Calculated properties

compound	system	method	remark	⁷³Ge NQCC (eQV_zz/h) [MHz]	site spin magnetisation (Voronoi-cell integration) [electrons]
alpha-quartz GeO2	fluorine dopant on an oxygen site neighboring an yttrium dopant on a germanium site, charge -1, spin 1/2, about C1 symmetry, nucleus: Ge with 3 O at 1.77 to 1.79 Å, with the most spin	DD-PBE0 on HSE06 geometries	this charge is never the stable one	24.3	0.484